rhombohedral sodium scandium iron oxide (NaSc2FeO6) (R-3) by GGA-PBEsol (remark: without LO-TO splitting) => maximum zone-center phonon frequency (no LO-TO splitting) 700 cm-1
trigonal indium gallium aluminum arsenide (InGa3Al2As6) (P3m1), (11-20)-plane biaxial strain: -0.5% by HSE06@PBE => computed minimum vertical band gap 1.029 eV
tetragonal Ti-W-Ir-Cu compound Ti2W2IrCu3 (I4mm) by GGA-PBEsol (remark: doubtful: it includes the strain energy of another functional's geometry) => formation energy -0.02 eV atom⁻¹
monoclinic CoGePt5Si5 (Pm) by GGA-PBEsol (remark: doubtful: it includes the strain energy of another functional's geometry) => formation energy -0.61 eV atom⁻¹
monoclinic hafnium titanium vanadium oxide (Hf2TiVO8) (Cm) by r²SCAN (remark: doubtful) => directionally averaged hole effective mass (harmonic mean) 6.754 mₑ
TaNbP2 (Imm2) by GGA-PBE => K_0 197 GPa
tetragonal tantalum silicide (TaSi2) (I4/mmm), in the WSi2 lattice by GGA-PBE => mean nearest-neighbour distance 2.608 Å, average Ta-site bond length (10 nearest neighbors) 2.632 Å
hexagonal cesium vanadium bromide (CsVBr3) (P6_3/mmc) by r²SCAN (remark: not the ground state) => lowest zone-centre optic mode frequency (negative when imaginary) 33.25 cm-1
cubic Zr-Nb compound ZrNb2 (Fd-3m) by PET-OMat-S (machine-learned potential) => isotropic aggregate V_P 4.585 km/s, v_t (polycrystal) 1.640 km/s, elastic Debye temperature θ_D 203.2 K
SrTlV2F11 (I4/m) by PBE+U => net magnetic moment μ 0.00 μ_B/atom
orthorhombic As2B3GaN2 (Pmm2), under 8 GPa pressure by LDA (remark: doubtful: the gap is so narrow that the bands may be crossed or inverted) => computed bandgap energy 0.13 eV
ScYAl2N4 (P2/m), -1.5% biaxial strain in the (010) plane by SevenNet-0+D3(BJ) (machine-learned potential) => strain energy 5.656 meV per atom, average in-plane stress (σ_xx + σ_yy)/2 (tensile > 0) -5.753 GPa